Computed values

Task: estimate the DFT-r2SCAN result for Al2InGa2P3As2 in Cm (remark: doubtful: it includes the strain energy of another functional's geometry).
Answer: energy of mixing from In3Ga2P3As2 and Al3Ga2P3As2 in the Cm structure 5.266 meV/atom